{"compound": "550 °C-annealed GaP with a GaAs content of 30% and magnesium doping of 10^18 cm⁻³ (growth conditions: 1000 °C, anion share 0.9, 10^−1 bar hydrogen)", "method": "HSE (33% exact exchange) defect energies in mass action", "log10 p (cm^-3)": 17.90, "log10 of the compensating charge concentration in cm⁻³": 16.5}
{"compound": "zinc-doped GaSb with a dopant concentration of 10^20.7 cm⁻³, annealed at 400 °C after growth at 700 °C, an anion share of 0.75 and a hydrogen partial pressure of 10^−1 bar", "method": "VASP (PBEsol with hybrid band edges)", "log10 p (cm^-3)": 20.63, "acceptor level above the valence band maximum [eV]": 0.0107}
{"compound": "WSe2 with 30% WS2, doped with 10^20.62 cm⁻³ Nb, grown at 950 °C with anion share 0.7", "method": "Our DFT code (r²SCAN)", "log10 p (cm^-3)": 20.62, "acceptor level above the valence band maximum [eV]": 0.0905, "supersaturation in energy terms [eV]": -0.189}
{"compound": "WSe2, doped with 10^20.6 cm⁻³ Nb, grown at 1100 °C with anion share 0.66", "method": "Our DFT code (r²SCAN)", "log10 p (cm^-3)": 20.60, "common logarithm of the solubility per cubic centimeter": 21.08, "supersaturation in energy terms [eV]": -0.328}
{"compound": "silicon containing 10^17.5 boron atoms per cm³ and grown at 1100 °C", "method": "VASP (PBEsol)", "log10 p (cm^-3)": 17.47, "acceptor level above the valence band maximum [eV]": 0.0263, "log10 of the compensating charge concentration in cm⁻³": 12.21, "common logarithm of the solubility per cubic centimeter": 20.08, "supersaturation in energy terms [eV]": -0.909}
{"compound": "ZnSe with 50% ZnTe, doped with 10^18 cm⁻³ N, grown at 600 °C with anion share 0", "method": "VASP (PBEsol)", "log10 p (cm^-3)": 17.82, "acceptor level above the valence band maximum [eV]": 0.0633, "supersaturation in energy terms [eV]": 0.147}
{"compound": "InP (dopant: Mg, doping density: 10^16.7/cm³, growth: 600 °C at anion share 0.7)", "method": "VASP (PBEsol with hybrid band edges)", "log10 p (cm^-3)": 16.63, "log10 of the compensating charge concentration in cm⁻³": 15.65, "common logarithm of the solubility per cubic centimeter": 17.33, "supersaturation in energy terms [eV]": -0.132}
{"compound": "beryllium-doped GaP containing 30 mol% GaAs, with a dopant concentration of 10^16.6 cm⁻³, grown at 750 °C and anion share 0.4", "method": "Our DFT code (r²SCAN)", "log10 p (cm^-3)": 16.59, "acceptor level above the valence band maximum [eV]": 0.0335, "supersaturation in energy terms [eV]": -1.24}
{"compound": "3C-SiC grown at T = 1600 °C with anion share 1 and doped with Al to a concentration of 10^19.2 cm^-3", "method": "HSE06 defect energies in mass action", "log10 p (cm^-3)": 18.98, "supersaturation in energy terms [eV]": -0.225}
{"compound": "BP (dopant: Be, doping density: 10^18/cm³, growth: 1100 °C at anion share 0.2)", "method": "Our DFT code (r²SCAN)", "log10 p (cm^-3)": 17.82, "acceptor level above the valence band maximum [eV]": 0.0727, "supersaturation in energy terms [eV]": -0.612}
{"compound": "WS2 with 5% WSe2, doped with 10^20.65 cm⁻³ Nb, grown at 1100 °C with anion share 0.8", "method": "HSE06 defect energies in mass action", "log10 p (cm^-3)": 20.65, "common logarithm of the solubility per cubic centimeter": 20.67, "supersaturation in energy terms [eV]": -0.0155}
{"compound": "GaSe, doped with 10^16 cm⁻³ Zn, grown at 450 °C with anion share 0.9", "method": "HSE06 defect energies in mass-action equilibrium", "log10 p (cm^-3)": 15.10}
{"compound": "CuInSe2 (dopant: Zn, doping density: 10^18/cm³, growth: 650 °C at anion share 1 and Cu share 1)", "method": "Our DFT code (r²SCAN)", "log10 p (cm^-3)": 21.17, "acceptor level above the valence band maximum [eV]": 0.0386, "log10 of the compensating charge concentration in cm⁻³": 19.59, "supersaturation in energy terms [eV]": -0.702}
{"compound": "AlSb, doped with 10^20.4 cm⁻³ Be, grown at 850 °C with anion share 0.65", "method": "Our DFT code (r²SCAN)", "log10 p (cm^-3)": 20.40, "acceptor level above the valence band maximum [eV]": 0.0293, "supersaturation in energy terms [eV]": 0.212}
{"compound": "AlSb, doped with 10^20 cm⁻³ Zn, grown at 900 °C with anion share 0.67", "method": "Our DFT code (r²SCAN)", "log10 p (cm^-3)": 20.00, "acceptor level above the valence band maximum [eV]": 0.0334, "supersaturation in energy terms [eV]": -0.391}
{"compound": "silicon-doped BP with a dopant concentration of 10^18.54 cm⁻³, annealed at 700 °C after growth at 1100 °C, an anion share of 0 and a hydrogen partial pressure of 10^−1 bar", "method": "Our DFT code (r²SCAN)", "log10 p (cm^-3)": 18.28, "acceptor level above the valence band maximum [eV]": 0.0762, "common logarithm of the solubility per cubic centimeter": 19.48, "supersaturation in energy terms [eV]": -0.447}